α-aluminum(III) oxide, pair made of carbon replacing oxygen and calcium replacing aluminum (C_{O}–Ca_{Al}), charge 0, spin 1/2, about C1 symmetry, nucleus: Ca with 5 O at 2.10 to 2.48 Å and 1 C at 2.31 Å, part of the defect, 2.31 Å from the atom with the most spin / hybrid DFT (HSE06) (remark: this charge is never the stable one; the isotropic part lacks core polarization) / isotropic ⁴³Ca hyperfine coupling a 2.75 MHz / anisotropic ⁴³Ca hyperfine constant b (A∥ = a + 2b) -0.87 MHz
monoclinic gallium sesquioxide, pair made of calcium replacing gallium and zirconium replacing gallium (Ca_{Ga}–Zr_{Ga}), charge +1, spin 1/2, on the Ga site with 6 O at a mean 2.00 Å and the Ga site with 6 O at a mean 2.00 Å, about C1 symmetry, nucleus: Ca with 6 O at 2.15 to 2.31 Å, part of the defect, 2.29 Å from the atom with the most spin / hybrid DFT (HSE06) (remark: the isotropic part lacks core polarization) / isotropic ⁴³Ca hyperfine coupling a 2.35 MHz / anisotropic ⁴³Ca hyperfine constant b (A∥ = a + 2b) -0.42 MHz